With r2SCAN meta-GGA, we obtain for Y₄In₂O (space group I4/mmm) a shear modulus of 44 GPa and a Young's modulus of 110 GPa.
With r²SCAN+rVV10, we obtain for CaC₁₂ (space group P6/mmm) a shear modulus of 104 GPa and a Young's modulus of 254 GPa.
With r2SCAN meta-GGA, we obtain for Pd₅Zn₂Al (space group Pbam) a shear modulus of 53 GPa and a Young's modulus of 143 GPa.
Calculations on Ca₂ZnGa₃ (space group Cm) with r2SCAN meta-GGA yield a shear modulus of 42 GPa and a Young's modulus of 101 GPa.
With r²SCAN+rVV10, we obtain for zirconium digermanide (ZrGe₂) (space group Cmcm) a shear modulus of 82 GPa and a Young's modulus of 201 GPa.
Calculations on hexagonal Laves phase ScRu₂ with r²SCAN+rVV10 yield a shear modulus of 55 GPa and a Young's modulus of 152 GPa.
Calculations on NiPtSn₄ (space group P4/mmm) with r2SCAN meta-GGA yield a shear modulus of 31 GPa and a Young's modulus of 85 GPa.
Calculations on Ta₄NbMo₃ (space group Pmmm) with r2SCAN meta-GGA yield a shear modulus of 57 GPa and a Young's modulus of 156 GPa.
With r2SCAN meta-GGA, we obtain for K2PbO3 (space group P63/mcm) a shear modulus of 34 GPa and a Young's modulus of 87 GPa.
Calculations on BaZn₃Sn (space group I4mm) with r2SCAN meta-GGA yield a shear modulus of 29 GPa and a Young's modulus of 73 GPa.
Calculations on MgZnGe (space group Pnma) with r2SCAN meta-GGA yield a shear modulus of 28 GPa and a Young's modulus of 75 GPa.
Calculations on LaRh₂Sn₄ (space group Pnma) with r2SCAN meta-GGA yield a shear modulus of 47 GPa and a Young's modulus of 122 GPa.